* Zn2HgSSe2 (Imm2): GGA-PBEsol hole effective mass (harmonic mean over directions) 0.124 mₑ, VRH shear modulus G 23.55 GPa, aggregate Young's modulus Y (VRH) 62.89 GPa, Poisson's ratio (Voigt–Reuss–Hill average) 0.335, polycrystalline longitudinal sound velocity 3.913 km s⁻¹